Calculated properties

According to r2SCAN+rVV10, XeF2/Ge(100)-(2×1)-Cl (one Cl bonded to each dimer atom) (non-dissociative adsorption, θ = 0.78 nm⁻²) (remark: at best metastable, as a reacted form is lower in r2SCAN+rVV10) has a shortest nonbonded distance from adsorbate F to surface Ge of 2.98 Å and a largest change in Xe-F bond length on adsorption of 0.061 Å.
At the r2SCAN+rVV10 level, WF6 on 2×1-reconstructed Si0.5Ge0.5(100) with both atoms of each dimer capped by one H (non-dissociative adsorption, θ = 0.82 nm⁻²) (remark: the gap nearly closes, so it's sensitive to the cell and method; one random arrangement of the alloy) shows a shortest nonbonded distance from adsorbate F to surface Ge of 3.29 Å and a largest change in W-F bond length on adsorption of 0.013 Å.